[r²SCAN] Ni2YLiGe2 (space group #164): density = 6.42 g/cm³, energy above competing phases = -9 meV/atom, cohesive energy = 4.43 eV/atom, states at Fermi level = 0.49 per eV per atom
[r²SCAN] Au3Al (space group Pm-3m): density = 15.28 g/cm³, energy above competing phases = 90 meV/atom, cohesive energy = 3.60 eV/atom, states at Fermi level = 0.29 per eV per atom
[r²SCAN] AgCuAl2Se4 (space group I-42m): density = 4.89 g/cm³, energy above competing phases = 34 meV/atom, cohesive energy = 3.72 eV/atom
[r²SCAN] Ra2Ru2O7 (space group R-3m): density = 7.92 g/cm³, energy above competing phases = 298 meV/atom, cohesive energy = 4.80 eV/atom
[r²SCAN] Pt2MnSc (space group #123): density = 12.77 g/cm³, energy above competing phases = -8 meV/atom, cohesive energy = 5.70 eV/atom, states at Fermi level = 0.30 per eV per atom
[r2SCAN+U] AlFeLi2O4 (space group #20): density = 3.03 g/cm³, energy above competing phases = 44 meV/atom
[r²SCAN] L12 Rh3Nb: density = 11.54 g/cm³, energy above competing phases = 7 meV/atom, cohesive energy = 6.26 eV/atom, states at Fermi level = 0.50 per eV per atom
[r2SCAN+rVV10] CuZn2InSe4 (space group I-42m): density = 5.57 g/cm³, energy above competing phases = 5 meV/atom, cohesive energy = 3.30 eV/atom
[r2SCAN+rVV10] Ho5TlTe4 (space group #87): density = 8.93 g/cm³, energy above competing phases = -5 meV/atom, states at Fermi level = 0.36 per eV per atom
[r²SCAN] Rh3Li (space group #44): density = 9.90 g/cm³, energy above competing phases = -35 meV/atom, cohesive energy = 4.60 eV/atom, states at Fermi level = 0.80 per eV per atom
[r2SCAN+rVV10] VNiF6 (space group #148): density = 4.10 g/cm³, energy above competing phases = -24 meV/atom, cohesive energy = 4.71 eV/atom
[r²SCAN] MoNb2Ti (space group #216): density = 8.09 g/cm³, energy above competing phases = 76 meV/atom, cohesive energy = 5.79 eV/atom, states at Fermi level = 1.44 per eV per atom
[r2SCAN+rVV10] GaYI (space group #164): density = 5.51 g/cm³, energy above competing phases = -69 meV/atom, cohesive energy = 4.16 eV/atom, states at Fermi level = 0.20 per eV per atom
[r²SCAN] Zr3Pr2O8Br2 (space group #60): density = 5.49 g/cm³, energy above competing phases = 100 meV/atom
[r²SCAN] Cu2BaO2 (space group #141): density = 5.98 g/cm³, energy above competing phases = -4 meV/atom, cohesive energy = 4.60 eV/atom
[r2SCAN+rVV10] orthorhombic WSnO4: density = 7.49 g/cm³, energy above competing phases = 4 meV/atom, cohesive energy = 5.94 eV/atom
[r2SCAN+rVV10] InAsTe3 (space group #62): density = 6.04 g/cm³, energy above competing phases = 66 meV/atom, cohesive energy = 2.80 eV/atom
[r2SCAN+rVV10] Sc2GeTe4 (space group #166): density = 5.46 g/cm³, energy above competing phases = 75 meV/atom, cohesive energy = 4.17 eV/atom
[r²SCAN] Mg4NaP3 (space group #166): density = 2.08 g/cm³, energy above competing phases = 35 meV/atom, cohesive energy = 3.04 eV/atom
[r²SCAN] GdCo2Ge2 (space group I4/mmm): density = 8.88 g/cm³, energy above competing phases = -41 meV/atom, cohesive energy = 4.76 eV/atom, states at Fermi level = 0.49 per eV per atom
[r2SCAN+rVV10] SnIr2Sb (space group #187): density = 13.48 g/cm³, energy above competing phases = 28 meV/atom, cohesive energy = 5.62 eV/atom, states at Fermi level = 0.40 per eV per atom
[r²SCAN] ZrGd2O5 (space group #14): density = 7.28 g/cm³, energy above competing phases = 37 meV/atom, cohesive energy = 7.21 eV/atom
[GGA-PBEsol] Cr5Si (space group #164): density = 7.15 g/cm³, energy above competing phases = 103 meV/atom, states at Fermi level = 0.68 per eV per atom
[r2SCAN+rVV10] Cd4ZnTe5 (space group I-4): density = 5.76 g/cm³, energy above competing phases = 2 meV/atom, cohesive energy = 2.45 eV/atom
[r2SCAN+U] SnMn23F48 (space group #1): density = 4.05 g/cm³, energy above competing phases = 10 meV/atom
[r²SCAN] PbAu3Pd4 (space group #139): density = 15.03 g/cm³, energy above competing phases = 19 meV/atom, cohesive energy = 3.87 eV/atom, states at Fermi level = 0.39 per eV per atom
[r²SCAN] SnWTa2 (space group #131): density = 15.51 g/cm³, energy above competing phases = 86 meV/atom, cohesive energy = 6.79 eV/atom, states at Fermi level = 0.30 per eV per atom
[r2SCAN+rVV10] MoTi2Pb27O33 (space group #1): density = 9.18 g/cm³, energy above competing phases = 22 meV/atom, cohesive energy = 4.58 eV/atom, states at Fermi level = 0.09 per eV per atom
[r²SCAN] CdAgY2 (space group #123): density = 6.62 g/cm³, energy above competing phases = 5 meV/atom, cohesive energy = 3.40 eV/atom, states at Fermi level = 0.73 per eV per atom
[r2SCAN+rVV10] Ga8In7CuSb16 (space group #121): density = 5.70 g/cm³, energy above competing phases = 43 meV/atom, cohesive energy = 3.01 eV/atom, states at Fermi level = 0.17 per eV per atom
[r²SCAN] CdCu2SiO4 (space group #7): density = 5.84 g/cm³, energy above competing phases = 147 meV/atom, cohesive energy = 4.64 eV/atom
[r²SCAN] GaCsS2-mC16: density = 3.51 g/cm³, energy above competing phases = 12 meV/atom, cohesive energy = 3.61 eV/atom